According to PBE+D3(BJ), a 2D slab of SrFI (space group No. 129) (1-layer-thick film) (remark: doubtful) has a directionally averaged hole effective mass (harmonic mean) of 0.804 mₑ. According to r2SCAN+D3(BJ), ZrHf2S4Se2 (space group No. 12) has a directionally averaged hole effective mass (harmonic mean) of 0.716 mₑ. According to PBEsol, TiSiC2 (space group No. 186) has a directionally averaged hole effective mass (harmonic mean) of 0.718 mₑ, a polycrystalline shear modulus in the Voigt-Reuss-Hill approximation of 75.59 GPa, a polycrystalline Young's modulus (Hill) of 199.8 GPa, an elastic tensor component C11 of 343.2 GPa and an elastic tensor component C12 of 126.8 GPa. According to SCAN, Cd3MgO4 (space group No. 38) has a directionally averaged hole effective mass (harmonic mean) of 0.441 mₑ. According to LDA, Sb4SSeTe4 (space group No. 8) (remark: doubtful: the gap is so narrow that the bands may be inverted) has a directionally averaged hole effective mass (harmonic mean) of 0.148 mₑ. According to r2SCAN, KCsCl2 (space group No. 63) (remark: doubtful) has a directionally averaged hole effective mass (harmonic mean) of 2.639 mₑ. At the LDA level, Ge8S4Te3Se (space group No. 8) shows a directionally averaged hole effective mass (harmonic mean) of 0.751 mₑ. At the PBEsol level, In4GaP5 (space group Imm2) shows a directionally averaged hole effective mass (harmonic mean) of 0.133 mₑ, a polycrystalline shear modulus in the Voigt-Reuss-Hill approximation of 35.36 GPa, a polycrystalline Young's modulus (Hill) of 90.78 GPa, a ν_VRH of 0.284 and an empirical Vickers hardness estimate of 5.339 GPa. At the LDA level, WTeMo2O12 (space group No. 44) (remark: doubtful) shows a directionally averaged hole effective mass (harmonic mean) of 1.596 mₑ. According to PBEsol, TlNaGeF6 (space group No. 216) (remark: doubtful) has a directionally averaged hole effective mass (harmonic mean) of 1.584 mₑ. At the AM05 level, InGa2Al2As5 (space group Cm) shows a directionally averaged hole effective mass (harmonic mean) of 0.096 mₑ. At the r2SCAN+D3(BJ) level, HfSSe (space group No. 10) shows a directionally averaged hole effective mass (harmonic mean) of 0.295 mₑ.